Computed values

crystal  space group  system  functional  remark  E_vac − E_CBM [eV]
PbSnO2  #129  freestanding sheet, 3 layers  r2SCAN+D3(BJ)  doubtful  2.30